Calculated properties

formula  system  method  net spin magnetization integrated over the cell [μB]  largest atomic spin magnetic moment [μB]
chalcopyrite CdGeP2  Co_Cd, site fraction 1/10  vdW-DF-C09  3  2.002